First-principles data

tetragonal FeV2InN (space group P4/mmm, no. 123), FM configuration
functional: PBEsol+SOC
net magnetic moment μ: 0.4 μB per atom

AgNi2VS4 (space group P-42m), +2% biaxial strain in the (001) plane, other dimensions held
functional: v2-sregTM
net magnetic moment μ: 0.2 μB per atom